First-principles data

Compound; Space group; System; Theory; Remark; Result; experiment
Ta4V6SnSi; P-3m1; -; PET-OMat-S (machine-learned potential); -; frequency of the lowest Γ-point optical mode (negative values denote imaginary frequencies) 81.26 cm-1; -
Cu2TiN2; P-3m1; -; PET-MAD-S 1.6 (machine-learned potential); -; heat of formation -0.51 eV/atom; -
C10H16N2O2; P-1, triclinic; -; LDA; -; calculated VBM–CBM gap 3.02 eV; -
Cd3Hg2ZnTe6; Cm; -; Stillinger-Weber (force field); -; bulk modulus K 44 GPa; -
C10H16N2O3S4; C2/c, monoclinic; -; rVV10; -; heat of formation -0.22 eV/atom; -
ThCuPO; P4/nmm, tetragonal; -; HSE06; -; D(E) averaged from about 0.2 eV below to about 0.2 eV above E_F 0.022 states/eV per atom; -
intermetallic PtAl2; I4/mmm, tetragonal; -; mTASK; -; "D(E) averaged from about 0.2 eV below to about 0.2 eV above E_F 0.202 states/eV per atom; average electron speed at the Fermi level 10.56 10⁵ m/s"; -
TiFeSe2F2; Pm, monoclinic; -; HSE06; doubtful; calculated VBM–CBM gap 0.71 eV; -
intermetallic Y2Mn3CoGa4; P-4m2, tetragonal; -; PET-OMat-S (machine-learned potential); not the ground state; volume per atom 17.0 Å3/atom; -
AuS2TaO7; Cmcm, orthorhombic; -; MACE-MPA-0+D3(BJ) (machine-learned potential); -; frequency of the lowest Γ-point optical mode (negative values denote imaginary frequencies) -102.9 cm-1; -
titanium vanadium nitride Ti2V3N5; P-6m2, hexagonal; -; N12-SX; -; calculated VBM–CBM gap 0.00 eV; -
RuPtP; F-43m; -; PBEsol; -; bulk modulus K 259 GPa; -
intermetallic PtAg3Ga4; R3, rhombohedral; -; SevenNet-l3i5 (machine-learned potential); -; heat of formation -0.17 eV/atom; -
intermetallic Ti5Al11; P4mm, tetragonal; -; LDA; doubtful: it includes the strain energy of another functional's geometry; heat of formation -0.43 eV/atom; -
intermetallic Cr3Ir; Pm-3n, cubic; ε_biax = +3% in the (001) plane; LDA; -; D(E) averaged from about 0.2 eV below to about 0.2 eV above E_F 1.571 states/eV per atom; -
intermetallic MgNi2Ga; Fm-3m, cubic; cell parameters taken from MgPd2Ga; MS1; -; "D(E) averaged from about 0.2 eV below to about 0.2 eV above E_F 0.348 states/eV per atom; average electron speed at the Fermi level 6.190 10⁵ m/s; near-E_F spin polarization -11.70 %; largest on-site spin moment 0.644 μ_B"; -
intermetallic Nb2Co7; C2/m, monoclinic; at 15 GPa; PBEsol; -; "D(E) averaged from about 0.2 eV below to about 0.2 eV above E_F 1.516 states/eV per atom; largest on-site spin moment 0.647 μ_B"; -
Hf2S3Se; -; 2D sheet; GLLB-SC; -; calculated VBM–CBM gap 1.93 eV; -
intermetallic MgZrBi; P4/nmm, tetragonal; -; LDA; doubtful: it includes the strain energy of another functional's geometry; heat of formation -0.43 eV/atom; -
barium nickel palladium phosphide BaNiPdP4; I-4m2, tetragonal; -; PBEsol; -; "C33 159.8 GPa; C44 53.71 GPa; Poisson's ratio ν_H in the Hill approximation 0.342; longitudinal wave speed c_L in a polycrystal 5.324 km s⁻¹; S-wave velocity of the polycrystalline material 2.608 km s⁻¹; Debye temperature (elastic) 331.3 K"; -
Pb2Sn4ZnCdTe8; Fmmm, orthorhombic; -; vdW-DF-C09; doubtful: it includes the strain energy of another functional's geometry; heat of formation -0.30 eV/atom; -
WZr2Mo2C5; R3m; -; PBEsol; -; heat of formation -0.31 eV/atom; -
silver indium germanide Ag6InGe; Fmmm, orthorhombic; -; SevenNet-0 (machine-learned potential); -; volume per atom 18.8 Å3/atom; -
intermetallic Ti8Pt; I4/mmm, tetragonal; -; PBEsol; without LO-TO splitting; ω_max(Γ) 274 cm-1; -
PbTaNO2; P4/mmm, tetragonal; -; r²SCAN; -; volume per atom 13.4 Å3/atom; -
intermetallic NbPt; Pm-3m, cubic; -; GAM; -; calculated VBM–CBM gap 0.00 eV; NbPt (phase not stated): band gap 0 eV (a metal, no gap)
pyrite-type NiF2; -; tetrahedral magnetic structure; WC; -; magnetic moment per atom 0.00 μB/atom; -
CsReF6; R-3m; -; PBEsol; -; magnetic moment per atom 0.25 μB/atom; -
Mn5CoNi; R3m; -1% biaxial strain in the (0001) plane; LDA; -; D(E) averaged from about 0.2 eV below to about 0.2 eV above E_F 1.420 states/eV per atom; -
intermetallic Rh5Sn3; Cmmm, orthorhombic; ε_biax = -1.2% in the (001) plane; PET-MAD-S 1.6 (machine-learned potential); -; volume per atom 15.8 Å3/atom; -
C8H6BrN3O2; P-1; -2.4% biaxial strain in the (001) plane; r2SCAN+rVV10; -; "directionally averaged hole effective mass (harmonic mean) 2.993 m0; energy relative to the unstrained structure 1.680 meV per atom; average of the two in-plane principal stresses (tension taken as positive) -1.160 GPa"; -
indium gallium antimonide InGaSb2; P-4m2, tetragonal; -; HSE06; -; "D(E) averaged from about 0.2 eV below to about 0.2 eV above E_F 0.304 states/eV per atom; average electron speed at the Fermi level 14.51 10⁵ m/s"; -